* rhombohedral Bi(11-20) slab, d_slab = 4.6 Å: r2SCAN+rVV10 work function 4.16 eV [experimental value: Bi (R-3m): work function 4.4 eV (average over several experimental determinations)]
* Ir4Al3Ga [Im-3m]: PBEsol arithmetic mean of the Voigt and Reuss shear moduli 99.02 GPa, VRH-averaged elastic modulus E 262.4 GPa, highest Gamma-point phonon wavenumber of the calculated cell 338.3 cm⁻¹, enthalpy of mixing ΔH_mix from the Pm-3m end members IrGa and IrAl 7.383 meV per atom, ν_VRH 0.325, longitudinal wave velocity of the polycrystalline aggregate 5.193 km s⁻¹